First-principles data

hexagonal ErNi₄B (space group P6/mmm) by r2SCAN => worst-axis ρ_0λ 24.1 ×10⁻¹⁶ Ω m²